crystal; case; method; remark; mean chain tilt from the substrate normal [degrees]
clean (101̄0) facet of GaN; ordered monolayer of the phosphonic acid C11H25O4P (R-PO(OH)2 → RPO3H* + H*, R = 11-hydroxyundecyl, H* on a surface anion), 2.43 molecules per nm², 2 per cell; rev-vdW-DF2; "this kind of calculation missed its lab check; such tilts were far too large; protons moved, so the layer isn't quite the equation's product"; 66.5
clean rutile SnO₂ (110) surface; ordered monolayer of the phosphonic acid C6H2F5O3P (R-PO(OH)2 → RPO3H* + H*, R = pentafluorophenyl, H* on a surface anion), 3.11 molecules per nm², 2 per cell; rev-vdW-DF2; "this kind of calculation missed its lab check; sensitive to the slab's thickness; such tilts were far too large; protons moved, so the layer isn't quite the equation's product"; 38